Computed values

According to r2SCAN+rVV10, Gd2TeSe2 in Immm, no. 71 has a net magnetic moment μ of 0.00 μB/atom.
According to the Bethe-Salpeter equation (on r2SCAN's bands), CaSiF6 in P312 (gap: G0W0) has a Bethe-Salpeter binding energy Eb of the first singlet exciton of 1.890 eV, a splitting between the lowest singlet and the lowest bright exciton of 98 meV, a total oscillator strength f_tot of the first bright exciton of 0.26 per nm³, a f_osc (first bright exciton, optimal polarization) of 0.8 per nm³ and a singlet–triplet exchange splitting of the lowest exciton of 257.7 meV.
According to HSE06, CuCaSb in P63/mmc, no. 194 has a computed minimum direct energy gap of 1.30 eV, a ρ_calc of 5.28 g/cm³ and a decomposition energy (negative if stable) of -122 meV/atom.
According to r2SCAN, ReVB in Cmcm, no. 63 has a net magnetic moment μ of 0.00 μB/atom.